Calculated properties

crystal & symmetry & case & theory & remark & result \\
\hline
HCHO* → CH₂* + O* on Ru(0001) precovered with 2.9 tmm nm⁻² & - & 1.02 nm² cell, tmm: trimethylenemethane & harmonic transition-state theory on r²SCAN+rVV10//rev-vdW-DF2 & the same calculation in rev-vdW-DF2 missed its lab check on clean surfaces' barriers & log10 of the forward rate constant in s⁻¹ (200 °C) 0.6; log10 of the forward rate constant in s⁻¹ (300 °C) 2.8; log10 of the forward rate constant in s⁻¹ (400 °C) 4.4; log10 of the backward rate constant in s⁻¹ (300 °C, per site at unit coverages) -5.9 \\
the reaction Ni(tmeda)Cl* → Ni(tmeda)* + Cl* on Ni(111) & - & tmeda: tetramethylethylenediamine & rev-vdW-DF2 & - & Ni-Cl distance in the transition state (breaking bond) 2.95 Å; magnitude of the transition state's imaginary frequency (rigid slab) 65 cm-1; net Bader charge on the adsorbate in the transition state 0.06 e; zero-point correction to the forward barrier -0.01 eV \\
polar orthorhombic (Pca21) ZrO2 with Er on 6.25% of the cation sites and compensating vacancies on 1.56% of the O sites & - & (111) film at -2% biaxial strain, one quasi-random Zr30Er2O63 cell, uniform polarization reversal through the tetragonal structure & r²SCAN+rVV10 & not checked against measurements & switching barrier 27.4 meV per formula unit; energy of the reversed state relative to the start, with the dopants left in place 13.5 meV per formula unit; spontaneous polarization (half the charge switched along c) 50.9 μC/cm²; spontaneous polarization (normal to the film) 30.3 μC/cm² \\
W(CO)₅⁻ formation by DEA to W(CO)₅(py) with loss of pyridine in the gas phase & - & py: pyridine & r²SCAN-D4//ωB97X-D3(BJ) & not checked against measurements & thermochemical threshold energy at 0 K -0.69 eV \\
zircon (ZrSiO₄) & - & magnesium in an interstitial position (Mgᵢ) & r2SCAN & this charge state isn't settled & Bader charge of the Mg atom (defect charge -1) 1.73 e \\
cubic HfC (hafnium carbide) & Fm3̄m, no. 225 & antimony incorporated on the carbon sublattice (SbC), chemical potentials bounded by the elemental phases or spontaneous vacancy formation, competing compounds not considered & optB86b-vdW on r²SCAN geometries & not checked against measurements & solution energy (Hf-rich, Sb from bulk Sb) 4.68 eV; solution energy (C-rich, Sb from bulk Sb) 6.09 eV \\
Al(CH3CH(CH2)CH3)2(EtCp) adsorbed on Al-terminated NiAl(100) & - & - & r²SCAN+rVV10//rev-vdW-DF2 & the same calculation in rev-vdW-DF2 missed its lab check on binding energies; a bond is so stretched that an adsorbate may be little more than its pieces; an adsorbate's ring lies on the surface, and has nearly left its metal; some starts fell apart, so it may be short-lived & harmonic free energy of adsorption at 10 Pa (200 °C) -1.41 eV; harmonic free energy of adsorption at 10 Pa (300 °C) -1.06 eV; harmonic free energy of adsorption at 10 Pa (400 °C) -0.71 eV \\
Ti(CH₃)Cl₃(ads) → TiCl₃(ads) + CH₃(ads) on the Al-terminated (110) surface of Al₃Ti at a CH₃ precoverage of 7.1 nm⁻² & - & 1.4 nm² of surface per periodic cell & optB88-vdW//rev-vdW-DF2 & the same calculation in rev-vdW-DF2 missed its lab check on clean surfaces' barriers; the layer has a lower arrangement that the search missed; the saddle has no imaginary mode on a rigid slab; the program warned about an electronic state; the search may have missed a lower arrangement of the layer; the layer is metastable; a lower path may have been missed & energy of the transition state relative to the gas-phase reactant 0.88 eV \\